Formula & Symmetry & Method & Result \\
\hline
orthorhombic ClO₂F & P2₁2₁2₁, no. 19 & diffusion Monte Carlo on cohesion (with LDA's fixed nodes, against r2SCAN+rVV10) & correction by diffusion Monte Carlo to the cohesive energy -0.34 eV per atom \\
FeS2O7 & C2 & r2SCAN+U & density 3.07 g/cm³ \\